First-principles data

Q: What does r2SCAN give for MgHg2ZnS4 [P-4m2]?
A: The clamped-ion permittivity ε_∞ computed with the r2SCAN functional is 6.28.

Task: estimate the r2SCAN result for NaSnP [P6_3mc].
Answer: clamped-ion permittivity ε_∞ computed with the r2SCAN functional 8.99

Task: estimate the r2SCAN result for KTlCl2 [I4/mmm].
Answer: clamped-ion permittivity ε_∞ computed with the r2SCAN functional 3.74

Q: What does r2SCAN give for B1 TlCl?
A: The clamped-ion permittivity ε_∞ computed with the r2SCAN functional is 4.20.
When TlCl (CsCl type, Pm-3m) is measured, the electronic permittivity is 5.1 (infrared reflectivity oscillator fit).

Q: What does r2SCAN give for BaSrTi2O6 [Amm2]?
A: The clamped-ion permittivity ε_∞ computed with the r2SCAN functional is 5.53.
Experiment gives Ba0.5Sr0.5TiO3 (alloy, Pm-3m) an electronic permittivity of 5.48 (298 K, square of refractive index, film deposited at 50% OMR, refractive index squared).

Q: What does r2SCAN give for alpha-TiNBr [Pmmn]?
A: The clamped-ion permittivity ε_∞ computed with the r2SCAN functional is 7.84.

Task: estimate the r2SCAN result for tetragonal CuI.
Answer: clamped-ion permittivity ε_∞ computed with the r2SCAN functional 5.34
Experimentally, CuI (F-43m) has an electronic permittivity of 5.5 (optical dielectric constant).

Q: What does r2SCAN give for KBiO2 [C2/c]?
A: The clamped-ion permittivity ε_∞ computed with the r2SCAN functional is 4.12.

Q: What does r2SCAN give for CuIn2Se3I [P1]?
A: The clamped-ion permittivity ε_∞ computed with the r2SCAN functional is 7.57.

Task: estimate the r2SCAN result for NiGa2Se4 [I4/m].
Answer: clamped-ion permittivity ε_∞ computed with the r2SCAN functional 9.13

Q: What does r2SCAN give for S3O8 [P1]?
A: The clamped-ion permittivity ε_∞ computed with the r2SCAN functional is 2.39.

Task: estimate the r2SCAN result for In2PH4I3 [P3m1].
Answer: clamped-ion permittivity ε_∞ computed with the r2SCAN functional 5.96